freestanding (101)-oriented HfO2 thin film 6 cation layers thick, cut from the ferroelectric orthorhombic Pca2_1 phase, c-axis polarization, per 36 Å² cell: 1 extra F⁻ on the positive side, 1 F in place of O on the negative side | HSE06 on r2SCAN+rVV10 geometries (remark: not checked against measurements; the k-mesh can miss a band edge) | electron affinity E_vac − EC (bulk EC, surface with positive bound polarization charge) 2.03 eV | χ (bulk CBM, P⁻ surface) 2.41 eV
a free-standing (100) film of 6 cation layers cut from polar orthorhombic (Pca21) ZrO2, polar axis c, with 2 × (O added as a peroxide) on each face per 26 Å² cell | HSE06 on r2SCAN+rVV10 geometries (remark: not checked against measurements; the k-mesh can miss a band edge) | χ (bulk CBM, two-surface average) 4.38 eV
freestanding (110)-oriented Hf0.5Zr0.5O2 thin film 8 cation layers thick, cut from the ferroelectric orthorhombic Pca2_1 phase, polar axis along c, alternating Hf and Zr planes, 4 H2O adsorbed per 37 Å² surface cell on each side | r2SCAN+rVV10 (remark: not checked against measurements; some molecules are loosely bound and turn easily; sensitive to the arrangement of H; the k-mesh can miss a band edge) | χ (bulk CBM, two-surface average) 2.21 eV